DFT results

a Ga dangling bond (backed by three N) with added H near the interface of SiO2 on the polar faces of Al0.25Ga0.75N, 0.6 Å into the Al0.25Ga0.75N from interface 1, the metal face, (0001), of Al0.25Ga0.75N against SiO2; r2SCAN (remark: one site in one model; shallow levels aren't counted; a lower structure may be missing; a form with H as a separate proton is probably lower); equilibrium defect charge state across the full band gap of Al$_{0.25}$Ga$_{0.75}$N 0.00 e